Simulation summary

1. Ba2Mg6In (C2/m): PET-OMat-S (machine-learned potential) (remark: without LO-TO splitting) highest-frequency Γ mode without LO–TO splitting 246 1/cm
2. FePt4Ni3 (I4/mmm): EAM (force field) (remark: without LO-TO splitting) highest-frequency Γ mode without LO–TO splitting 243 1/cm
3. Sr2Ag2Ge (C2/c): PBEsol (remark: without LO-TO splitting) highest-frequency Γ mode without LO–TO splitting 151 1/cm
4. AgHg2AlSe4 (I-42m): PBEsol (remark: without LO-TO splitting) highest-frequency Γ mode without LO–TO splitting 335 1/cm